PBEsol predicts that tetragonal YInN<sub>2</sub> (P4/mmm, No. 123) has a density of 7.093 g/cm3, a mean NN distance of 2.385 Å, an a-axis lattice constant of 3.372 Å, a unit-cell parameter c of 4.770 Å and a mean distance between the indium site and the 6 closest atoms of 2.385 Å.